Relaxed structures from a DFT study of interstitial K at the Frank partial of vacancy type in Si (Fd-3m)

They can include metastable forms and reference structures, such as a clean host or a free molecule. Learned potentials proposed many of the starting structures, and made any amorphous part.

The defect in the dipole's cell (KSi616, charge +1), relaxed in r2SCAN:
617
Lattice="21.269 -20.057 -2.2998 19.0102 20.057 1.6686 0 0 15.3992" pbc="T T T"
Si 34.034 -6.112 -0.568
Si 34.084 -3.715 -0.618
Si 36.299 -2.804 -0.633
Si 31.907 -7.235 -0.452
Si 27.506 -4.705 -0.53
Si 22.978 -13.418 -0.355
Si 22.993 -11.075 -0.359
Si 29.709 -10.668 -0.427
Si 25.215 -10.247 -0.386
Si 25.194 -7.91 -0.38
Si 20.753 -7.286 -0.36
Si 27.367 -7.021 -0.419
Si 20.758 -4.978 -0.364
Si 22.965 -4.202 -0.391
Si 18.617 -1.134 -0.376
Si 18.435 -17.281 -0.333
Si 20.705 -16.535 -0.342
Si 20.726 -14.188 -0.335
Si 16.208 -13.279 -0.293
Si 16.215 -10.924 -0.287
Si 18.496 -10.321 -0.325
Si 18.513 -8.004 -0.336
Si 14.027 -6.866 -0.288
Si 14.049 -4.537 -0.327
Si 16.357 -4.166 -0.346
Si 22.831 -1.918 -0.331
Si 24.954 -1.089 -0.285
Si 11.76 -9.683 -0.179
Si 11.735 -7.301 -0.154
Si 7.353 -6.039 -0.073
K 28.867 -1.766 -0.098
Si 24.813 1.175 -0.139
Si 7.392 -3.628 -0.038
Si 9.664 -2.884 -0.044
Si 2.818 -0.386 0.041
Si 27.068 1.483 0.015
Si 7.312 0.429 0.134
Si 9.549 -0.356 0.245
Si 30.824 0.718 0.978
Si 32.949 -0.377 1.138
Si 30.81 -4.151 1.181
Si 32.885 -2.882 1.238
Si 13.193 -1.369 1.275
Si 39.709 -0.386 1.301
Si 37.467 0.392 1.27
Si 15.472 -1.139 1.429
Si 32.932 3.75 1.391
Si 32.946 6.15 1.424
Si 26.362 -13.292 1.548
Si 26.382 -10.923 1.536
Si 28.57 -9.954 1.505
Si 28.6 -7.579 1.492
Si 24.108 -7.152 1.549
Si 30.768 -6.525 1.467
Si 24.17 -4.818 1.508
Si 26.395 -3.894 1.454
Si 19.65 -1.916 1.547
Si 15.434 1.124 1.53
Si 30.65 3.134 1.462
Si 21.856 -17.294 1.58
Si 24.114 -16.504 1.574
Si 17.318 -14.113 1.624
Si 24.131 -14.145 1.568
Si 19.594 -13.421 1.597
Si 19.62 -11.082 1.598
Si 21.872 -10.322 1.571
Si 15.117 -10.074 1.648
Si 21.885 -7.987 1.57
Si 15.116 -7.732 1.631
Si 17.408 -7.231 1.593
Si 17.437 -4.935 1.578
Si 19.66 -4.221 1.564
Si 12.975 -3.652 1.597
Si 21.8 -1.143 1.595
Si 17.539 1.948 1.601
Si 26.245 6.958 1.636
Si 28.523 7.457 1.561
Si 28.508 9.818 1.559
Si 24.07 10.999 1.626
Si 24.088 13.356 1.631
Si 12.84 -10.612 1.726
Si 26.082 -1.581 1.685
Si 21.693 1.156 1.674
Si 17.354 4.225 1.682
Si 23.929 4.205 1.669
Si 12.773 4.404 1.743
Si 26.219 4.629 1.672
Si 19.551 5.009 1.671
Si 19.54 7.315 1.681
Si 14.987 7.793 1.72
Si 21.775 8.049 1.662
Si 15.02 10.151 1.722
Si 21.792 10.367 1.656
Si 17.244 11.037 1.69
Si 17.274 13.389 1.685
Si 19.529 14.185 1.664
Si 19.563 16.534 1.664
Si 21.835 17.29 1.66
Si 8.408 -6.965 1.844
Si 10.658 -6.353 1.796
Si 10.668 -3.94 1.841
Si 23.828 1.931 1.772
Si 12.799 6.779 1.761
Si 10.592 10.462 1.812
Si 3.974 -3.548 1.912
Si 6.246 -2.802 1.904
Si 3.987 2.787 1.948
Si 10.693 3.127 1.938
Si 6.226 3.635 1.942
Si 6.231 6.021 1.919
Si 8.417 7 1.893
Si 6.194 -0.394 2.033
Si 27.647 0.207 1.994
Si 3.955 0.397 1.981
Si 10.57 0.665 2.228
Si 29.751 -0.565 2.766
Si 29.629 -3.181 3.044
Si 12.613 -0.128 3.144
Si 34.087 0.418 3.105
Si 34.03 -3.656 3.19
Si 36.271 -2.794 3.203
Si 36.318 -0.397 3.172
Si 34.034 -6.067 3.266
Si 34.035 2.839 3.283
Si 36.305 3.577 3.269
Si 29.715 -10.647 3.425
Si 31.897 -7.157 3.387
Si 27.481 -6.827 3.413
Si 27.544 -4.441 3.382
Si 16.477 -1.897 3.371
Si 14.224 1.575 3.449
Si 29.611 4.07 3.42
Si 29.616 6.473 3.437
Si 31.871 7.062 3.371
Si 18.436 -17.276 3.517
Si 20.709 -16.526 3.508
Si 20.736 -14.176 3.516
Si 22.992 -13.393 3.495
Si 23.022 -11.042 3.49
Si 18.48 -10.337 3.527
Si 25.251 -10.179 3.461
Si 18.495 -8.019 3.518
Si 25.286 -7.819 3.457
Si 20.733 -7.298 3.497
Si 20.757 -4.992 3.48
Si 14.048 -4.54 3.523
Si 16.356 -4.165 3.503
Si 22.966 -4.22 3.452
Si 22.769 -1.941 3.537
Si 18.623 -1.137 3.465
Si 18.541 1.162 3.529
Si 25.16 10.148 3.547
Si 27.431 10.716 3.496
Si 16.184 -13.311 3.557
Si 16.198 -10.949 3.564
Si 14.024 -6.871 3.562
Si 24.876 -1.122 3.613
Si 20.678 1.939 3.589
Si 27.309 3.723 3.579
Si 13.973 3.857 3.645
Si 20.641 4.246 3.593
Si 16.159 4.812 3.618
Si 22.853 4.974 3.592
Si 16.154 7.138 3.637
Si 22.874 7.273 3.586
Si 25.156 7.808 3.562
Si 18.377 7.994 3.61
Si 18.396 10.326 3.611
Si 20.647 11.102 3.586
Si 20.676 13.44 3.586
Si 16.132 14.124 3.616
Si 22.951 14.149 3.563
Si 16.165 16.49 3.595
Si 18.418 17.294 3.593
Si 11.758 -9.692 3.669
Si 11.732 -7.308 3.695
Si 24.834 1.15 3.703
Si 11.675 7.433 3.719
Si 11.724 9.805 3.736
Si 13.884 10.851 3.663
Si 13.912 13.226 3.652
Si 7.351 -6.036 3.782
Si 7.392 -3.626 3.815
Si 9.665 -2.884 3.807
Si 9.56 6.282 3.819
Si 2.819 -0.386 3.895
Si 0.573 0.387 3.867
Si 27.107 1.429 3.875
Si 7.364 2.856 3.871
Si 9.549 3.861 3.861
Si 7.313 0.427 3.985
Si 9.55 -0.357 4.096
Si 30.751 0.391 4.839
Si 30.748 -3.895 5.046
Si 32.975 -0.419 4.999
Si 32.918 -2.863 5.116
Si 13.202 -1.371 5.126
Si 39.699 -0.382 5.148
Si 37.452 0.395 5.114
Si 30.72 -6.34 5.243
Si 32.889 3.674 5.228
Si 28.575 -9.904 5.343
Si 28.616 -7.513 5.33
Si 26.339 -3.863 5.333
Si 15.483 -1.137 5.281
Si 30.62 2.936 5.251
Si 32.918 6.095 5.272
Si 21.856 -17.289 5.431
Si 24.115 -16.495 5.424
Si 24.137 -14.134 5.417
Si 19.592 -13.422 5.445
Si 26.367 -13.272 5.394
Si 19.621 -11.083 5.446
Si 26.394 -10.896 5.38
Si 21.876 -10.319 5.418
Si 21.9 -7.986 5.412
Si 17.398 -7.239 5.445
Si 24.129 -7.143 5.386
Si 17.437 -4.943 5.425
Si 24.146 -4.813 5.375
Si 19.659 -4.228 5.411
Si 12.975 -3.654 5.447
Si 19.62 -1.923 5.406
Si 15.427 1.127 5.382
Si 17.533 1.946 5.448
Si 28.542 7.396 5.381
Si 28.516 9.777 5.395
Si 17.313 -14.119 5.473
Si 15.108 -10.086 5.497
Si 15.108 -7.743 5.481
Si 26.087 -1.574 5.538
Si 21.761 -1.152 5.46
Si 21.694 1.149 5.515
Si 17.353 4.224 5.533
Si 23.937 4.193 5.51
Si 26.235 4.602 5.5
Si 19.548 5.008 5.522
Si 26.253 6.936 5.471
Si 19.537 7.315 5.532
Si 21.772 8.049 5.512
Si 21.79 10.367 5.507
Si 17.247 11.035 5.544
Si 24.067 11.002 5.475
Si 17.277 13.387 5.538
Si 24.086 13.359 5.482
Si 19.53 14.184 5.516
Si 19.565 16.534 5.517
Si 21.836 17.29 5.513
Si 12.833 -10.63 5.573
Si 10.658 -6.357 5.645
Si 23.833 1.918 5.606
Si 12.778 4.389 5.603
Si 12.811 6.758 5.629
Si 14.991 7.787 5.576
Si 15.027 10.145 5.581
Si 8.412 -6.98 5.688
Si 10.669 -3.942 5.69
Si 8.418 7.013 5.744
Si 10.58 10.515 5.663
Si 3.977 -3.549 5.762
Si 6.247 -2.8 5.755
Si 27.684 0.149 5.83
Si 3.959 0.401 5.831
Si 3.99 2.79 5.8
Si 10.695 3.12 5.793
Si 6.228 3.64 5.793
Si 6.236 6.029 5.771
Si 6.196 -0.393 5.885
Si 10.572 0.662 6.08
Si 29.73 -0.661 6.698
Si 29.605 -3.146 6.976
Si 36.317 -0.393 7.026
Si 12.615 -0.13 6.994
Si 34.08 0.41 6.966
Si 34.034 -6.055 7.113
Si 34.054 -3.656 7.052
Si 36.285 -2.789 7.058
Si 34.023 2.826 7.133
Si 36.295 3.573 7.118
Si 31.866 -7.076 7.171
Si 27.53 -4.425 7.236
Si 16.477 -1.902 7.229
Si 29.614 3.993 7.231
Si 31.862 7.039 7.214
Si 22.993 -13.389 7.344
Si 23.026 -11.037 7.337
Si 29.714 -10.62 7.26
Si 25.255 -10.17 7.308
Si 25.292 -7.81 7.302
Si 20.741 -7.301 7.341
Si 27.482 -6.807 7.261
Si 20.747 -4.994 7.336
Si 22.95 -4.221 7.316
Si 18.622 -1.14 7.332
Si 14.226 1.574 7.309
Si 29.618 6.417 7.269
Si 27.438 10.693 7.334
Si 18.427 -17.272 7.369
Si 20.704 -16.523 7.359
Si 20.736 -14.173 7.365
Si 16.179 -13.316 7.407
Si 16.196 -10.953 7.413
Si 18.479 -10.339 7.375
Si 18.5 -8.021 7.365
Si 14.021 -6.875 7.411
Si 14.049 -4.544 7.372
Si 16.357 -4.17 7.351
Si 22.761 -1.942 7.39
Si 18.536 1.159 7.373
Si 20.672 1.936 7.425
Si 27.306 3.711 7.419
Si 20.645 4.243 7.439
Si 22.858 4.969 7.433
Si 22.878 7.269 7.429
Si 25.16 7.806 7.394
Si 25.163 10.145 7.388
Si 20.646 11.102 7.438
Si 20.672 13.439 7.439
Si 22.949 14.148 7.416
Si 16.149 16.497 7.433
Si 18.408 17.298 7.437
Si 11.758 -9.699 7.516
Si 11.73 -7.313 7.544
Si 24.866 -1.122 7.455
Si 24.821 1.147 7.548
Si 13.973 3.856 7.508
Si 16.16 4.81 7.472
Si 16.155 7.136 7.494
Si 18.377 7.993 7.464
Si 18.395 10.325 7.466
Si 13.879 10.871 7.504
Si 13.909 13.254 7.49
Si 16.132 14.132 7.464
Si 7.354 -6.04 7.625
Si 11.673 7.45 7.565
Si 11.718 9.829 7.574
Si 7.393 -3.628 7.662
Si 9.665 -2.885 7.657
Si 2.82 -0.384 7.741
Si 0.575 0.392 7.709
Si 27.093 1.418 7.68
Si 7.366 2.86 7.721
Si 9.55 3.867 7.711
Si 9.562 6.291 7.666
Si 7.314 0.429 7.836
Si 9.55 -0.357 7.948
Si 30.733 0.378 8.689
Si 30.769 -3.933 8.894
Si 32.963 -0.426 8.859
Si 32.926 -2.873 8.971
Si 13.195 -1.373 8.976
Si 39.712 -0.381 8.992
Si 37.472 0.401 8.956
Si 30.72 -6.342 9.092
Si 15.474 -1.145 9.131
Si 30.606 2.915 9.116
Si 32.874 3.669 9.077
Si 32.912 6.089 9.121
Si 26.366 -13.272 9.241
Si 26.394 -10.897 9.227
Si 28.576 -9.905 9.188
Si 28.615 -7.516 9.174
Si 24.133 -7.142 9.235
Si 24.15 -4.811 9.231
Si 26.346 -3.861 9.195
Si 15.44 1.118 9.233
Si 28.546 7.371 9.218
Si 28.519 9.76 9.239
Si 21.857 -17.289 9.278
Si 24.116 -16.496 9.271
Si 17.312 -14.115 9.325
Si 24.137 -14.134 9.264
Si 19.591 -13.42 9.294
Si 19.622 -11.081 9.294
Si 21.877 -10.318 9.265
Si 15.109 -10.084 9.346
Si 21.903 -7.984 9.261
Si 15.111 -7.741 9.329
Si 17.402 -7.237 9.292
Si 17.434 -4.941 9.277
Si 19.656 -4.226 9.266
Si 12.976 -3.656 9.296
Si 19.643 -1.921 9.269
Si 21.791 -1.15 9.33
Si 17.544 1.944 9.301
Si 26.225 4.63 9.321
Si 26.249 6.952 9.309
Si 24.072 10.994 9.323
Si 24.089 13.353 9.33
Si 12.833 -10.627 9.423
Si 26.089 -1.563 9.378
Si 21.673 1.149 9.357
Si 23.803 1.924 9.437
Si 17.358 4.222 9.383
Si 23.933 4.197 9.357
Si 19.554 5.006 9.369
Si 19.543 7.313 9.38
Si 14.985 7.798 9.424
Si 21.778 8.046 9.358
Si 15.014 10.157 9.427
Si 21.793 10.364 9.355
Si 17.24 11.039 9.395
Si 17.265 13.391 9.392
Si 19.523 14.186 9.368
Si 19.563 16.535 9.359
Si 21.835 17.291 9.358
Si 8.411 -6.977 9.532
Si 10.658 -6.357 9.493
Si 10.669 -3.944 9.539
Si 12.771 4.411 9.459
Si 12.796 6.791 9.487
Si 10.563 10.577 9.481
Si 3.974 -3.549 9.61
Si 6.245 -2.801 9.602
Si 3.991 2.794 9.647
Si 10.695 3.126 9.642
Si 6.228 3.648 9.64
Si 6.238 6.04 9.615
Si 8.418 7.033 9.585
Si 6.194 -0.393 9.733
Si 27.651 0.2 9.663
Si 3.957 0.403 9.679
Si 10.572 0.666 9.929
Si 29.651 -0.771 10.425
Si 29.569 -3.176 10.741
Si 12.614 -0.129 10.843
Si 34.117 0.439 10.779
Si 34.099 -3.691 10.87
Si 36.307 -2.786 10.897
Si 36.34 -0.386 10.861
Si 34.005 -6.064 10.985
Si 34.002 2.842 10.991
Si 36.283 3.578 10.975
Si 29.708 -10.63 11.109
Si 31.767 -6.95 11.125
Si 27.486 -6.855 11.124
Si 27.542 -4.477 11.088
Si 16.474 -1.901 11.077
Si 29.594 3.997 11.111
Si 29.618 6.422 11.128
Si 31.862 7.042 11.064
Si 18.432 -17.275 11.215
Si 20.706 -16.526 11.205
Si 20.736 -14.176 11.212
Si 22.991 -13.395 11.192
Si 23.021 -11.044 11.185
Si 18.484 -10.333 11.223
Si 25.25 -10.186 11.158
Si 18.503 -8.015 11.213
Si 25.288 -7.827 11.153
Si 20.744 -7.295 11.188
Si 20.751 -4.988 11.188
Si 14.049 -4.54 11.222
Si 16.357 -4.168 11.203
Si 22.958 -4.217 11.169
Si 18.617 -1.136 11.177
Si 18.547 1.162 11.23
Si 14.23 1.571 11.151
Si 25.164 7.799 11.249
Si 25.165 10.14 11.24
Si 27.438 10.698 11.172
Si 16.183 -13.303 11.259
Si 16.201 -10.942 11.263
Si 14.025 -6.87 11.26
Si 22.815 -1.935 11.263
Si 24.937 -1.113 11.334
Si 20.685 1.94 11.285
Si 27.277 3.797 11.257
Si 13.979 3.852 11.347
Si 20.648 4.246 11.29
Si 16.162 4.813 11.317
Si 22.861 4.975 11.284
Si 16.157 7.14 11.337
Si 22.88 7.273 11.28
Si 18.38 7.994 11.31
Si 18.397 10.326 11.311
Si 20.649 11.101 11.284
Si 13.879 13.247 11.349
Si 20.676 13.439 11.285
Si 16.113 14.132 11.321
Si 22.952 14.147 11.262
Si 16.169 16.497 11.279
Si 18.421 17.299 11.284
Si 11.76 -9.689 11.365
Si 11.733 -7.306 11.393
Si 24.764 1.154 11.383
Si 11.649 7.505 11.421
Si 11.67 9.912 11.436
Si 13.866 10.876 11.356
Si 7.354 -6.041 11.473
Si 7.392 -3.629 11.51
Si 9.665 -2.885 11.505
Si 27.001 1.533 11.45
Si 9.559 6.302 11.508
Si 2.818 -0.384 11.591
Si 0.573 0.391 11.562
Si 7.365 2.863 11.567
Si 9.549 3.874 11.556
Si 7.314 0.431 11.683
Si 9.549 -0.356 11.795
Si 30.847 -0.567 12.507
Si 33.185 -0.505 12.69
Si 30.736 -2.931 12.771
Si 33.111 -2.875 12.815
Si 13.195 -1.37 12.825
Si 39.704 -0.383 12.845
Si 37.459 0.395 12.816
Si 28.54 -10.018 13.047
Si 26.383 -3.839 13.032
Si 15.474 -1.142 12.981
Si 32.867 3.687 12.961
Si 32.914 6.109 12.978
Si 21.851 -17.299 13.127
Si 24.109 -16.511 13.121
Si 24.122 -14.156 13.115
Si 19.598 -13.416 13.143
Si 26.35 -13.312 13.092
Si 19.626 -11.075 13.142
Si 26.356 -10.953 13.081
Si 21.88 -10.315 13.114
Si 21.904 -7.977 13.107
Si 28.524 -7.676 13.059
Si 17.411 -7.229 13.142
Si 24.135 -7.137 13.081
Si 17.439 -4.934 13.128
Si 24.168 -4.796 13.08
Si 19.659 -4.22 13.116
Si 12.974 -3.653 13.146
Si 19.635 -1.916 13.109
Si 15.437 1.122 13.081
Si 28.537 7.414 13.062
Si 28.515 9.789 13.081
Si 17.321 -14.106 13.171
Si 15.122 -10.064 13.196
Si 15.12 -7.726 13.18
Si 30.562 -6.49 13.201
Si 26.268 -1.495 13.223
Si 21.778 -1.14 13.163
Si 21.693 1.16 13.221
Si 17.542 1.947 13.151
Si 30.531 3.176 13.161
Si 17.357 4.225 13.231
Si 23.935 4.21 13.213
Si 26.231 4.627 13.214
Si 19.554 5.008 13.219
Si 26.251 6.954 13.178
Si 19.542 7.314 13.229
Si 21.778 8.047 13.209
Si 21.793 10.365 13.204
Si 17.243 11.038 13.239
Si 24.072 10.996 13.172
Si 17.272 13.39 13.234
Si 24.089 13.354 13.179
Si 19.528 14.186 13.213
Si 19.564 16.535 13.211
Si 21.835 17.291 13.209
Si 12.848 -10.597 13.274
Si 10.659 -6.355 13.344
Si 23.828 1.938 13.312
Si 12.774 4.403 13.29
Si 12.801 6.779 13.308
Si 14.987 7.796 13.268
Si 15.017 10.156 13.269
Si 8.41 -6.974 13.384
Si 10.668 -3.942 13.389
Si 27.734 0.509 13.423
Si 8.418 7.026 13.431
Si 10.519 10.65 13.384
Si 3.975 -3.55 13.46
Si 6.247 -2.802 13.452
Si 3.958 0.4 13.528
Si 3.99 2.791 13.495
Si 10.694 3.127 13.486
Si 6.228 3.643 13.487
Si 6.235 6.033 13.462
Si 6.195 -0.393 13.581
Si 10.569 0.666 13.776
Si 30.013 0.952 13.975
Si 29.872 -4.454 14.359
Si 36.335 -0.4 14.734
Si 12.612 -0.126 14.692
Si 34.118 0.435 14.673
Si 34.037 2.853 14.843
Si 36.307 3.585 14.82
Si 16.474 -1.899 14.926
Si 31.873 7.083 14.92
Si 14.226 1.577 14.999
Si 29.58 4.243 15.043
Si 29.595 6.587 15.019
Si 27.436 10.703 15.029
Si 18.545 1.164 15.08
Si 20.683 1.942 15.139
Si 20.645 4.248 15.142
Si 22.858 4.976 15.139
Si 22.878 7.275 15.133
Si 25.16 7.808 15.108
Si 25.163 10.147 15.094
Si 20.648 11.102 15.134
Si 20.675 13.439 15.134
Si 22.952 14.147 15.112
Si 16.162 16.495 15.134
Si 18.416 17.297 15.138
Si 27.301 3.778 15.159
Si 13.973 3.859 15.192
Si 16.16 4.814 15.166
Si 16.155 7.14 15.185
Si 11.664 7.462 15.242
Si 18.378 7.994 15.159
Si 11.703 9.848 15.244
Si 18.396 10.326 15.159
Si 13.877 10.866 15.202
Si 13.904 13.243 15.19
Si 16.129 14.13 15.161
Si 0.57 0.384 15.413
Si 7.363 2.86 15.416
Si 9.548 3.869 15.404
Si 9.558 6.294 15.356
